Calculated properties

r²SCAN run on low-density amorphous structure of InGaZnO₄ at 4.75 grams per cubic centimetre, O atom (bonded to 1 In, 1 Ga and 1 Zn; 3.22 Å from the defect) at an O vacancy holding two H (charge 0; as two H on metals; the missing O was bonded to 2 In and 1 Ga; nearest metals Ga at 1.7 Å, In at 2.0 Å, In at 2.4 Å, Ga at 3.3 Å and Zn at 3.8 Å) (remark: such values missed their lab check; a learned potential made the glass) finished: electric quadrupole coupling constant C_Q of the O-17 nucleus = 4.68 MHz, asymmetry ηQ of the quadrupole coupling tensor = 0.82